DFT results

LuLaRu₆Si₄ (No. 191) by PBEsol (remark: doubtful) → D(E) averaged from about 0.4 eV below to about 0.4 eV above E_F 0.819 states/eV per atom
InGaSe₂ (No. 23), -0.5% uniaxial strain along [010] by PBEsol → longest Ga bond length in the first coordination shell 3.376 Å, mean transverse strain ε_trans 0.113 %
NaCrSe2 (R-3m), +1.5% shear strain between [0001] and [1-100] by PBEsol (remark: without LO-TO splitting) → highest-frequency Γ mode without LO–TO splitting 265 1/cm
Sc₃AlO₆ (No. 146) by HSE06 → calculated E_g^dir 6.336 eV
CdSnSbBi (No. 160), -0.75% biaxial strain in the (0001) plane by PBE+SOC → D(E) averaged from about 0.2 eV below to about 0.2 eV above E_F 0.149 states/eV per atom
BaSrHfTiO6 (Pmm2) by PBE → softest optical mode frequency at q = 0 (negative if unstable) 70.50 1/cm, average electronic part of the relative permittivity 5.016, directionally averaged long-wavelength refractive index 2.240
BaSrTi2O6 (Pm), +1.6% biaxial strain in the (100) plane by PBEsol → electron effective mass 0.59 m0
Mn6AlSi (Pm-3), on the lattice of Mo6AlSi by PBE (remark: doubtful) → D(E) averaged from about 0.2 eV below to about 0.2 eV above E_F 1.184 states/eV per atom
Pb3SnO4 (I4mm) by HSE03 (remark: doubtful: it includes the strain energy of another functional's geometry) → ΔE relative to the P4mm configuration -18.12 meV atom⁻¹
RhCo₃ (No. 187), +3.6% uniaxial strain along [0001] by PET-OMat-S (machine-learned potential) → strain energy per atom 14.39 meV atom⁻¹, stress along the uniaxial loading direction (positive for tension) 10.70 GPa
fergusonite LaNbO₄, -0.5% biaxial strain in the (010) plane by PBEsol → strain energy per atom 0.615 meV atom⁻¹, average in-plane stress (tensile positive) -1.357 GPa
RuCo₂Ni₂Si₁₀ (No. 107), -0.75% biaxial strain in the (001) plane by SevenNet-0 (machine-learned potential) → atomic volume 13 Å^3/atom